Simulation summary

crystal; theory; remark; BDE(0 K) [eV]
gas-phase bond fission of SiHClBr2 yielding SiHClBr + Br; PBE0-D3(BJ)//ωB97X-D3(BJ); not checked against measurements; 3.85